rearranged form of amorphous InGaZnO4 with OH, then modified (OH replaced by Br: 3.4 per nm²), recoil ejection of Zn from the surface, kick along the outward normal to the Zn atom, which has 3 Zn-O and 1 Zn-Br bonds to the surface and lies 1.80 Å below the highest atom, 1.16 nm² cell at 0 K | DFT (r2SCAN) (remark: a learned potential made the glass) | mean zinc-oxygen bond length to the surface before the kick: 1.97 angstrom | pre-kick Zn-Br surface-attachment bond length: 2.46 angstrom | Bader effective charge of the struck zinc atom before momentum transfer: 1.22 e | average Bader charge on the bonded Br neighbours prior to recoil: -0.53 e | average Bader charge on the bonded O neighbours prior to recoil: -1.26 e